Computed values

r2SCAN+rVV10 run on copper magnesium aluminum selenide CuMg2AlSe4 (space group No. 121) finished: magnetic moment per atom = 0.00 μ_B/atom